Simulation summary

4H-silicon carbide in P6$_{3}$mc, No. 186, $\mathrm{V_{Si}}$-$\mathrm{O_{i}}$ associate, Si_h site, net magnetic moment 0 μB when the charge is 0 and 1 μB when it is -1 by r2SCAN (remark: the same atoms are lower as another defect; the spin is unsure; may be a broken-symmetry spin state; such values missed their lab check) -> ΔE$_{rel}$ at q = 0, initial geometry q = -1 0.47 eV, Huang–Rhys factor in charge state 0, starting from the geometry of charge state -1 9.6, effective phonon frequency ħΩ for charge state 0 in the 0/-1 configuration coordinate diagram 43 meV, ΔE$_{rel}$ at q = -1, initial geometry q = 0 0.28 eV, Huang–Rhys factor in charge state -1, starting from the geometry of charge state 0 6.4, effective phonon frequency ħΩ for charge state -1 in the 0/-1 configuration coordinate diagram 33 meV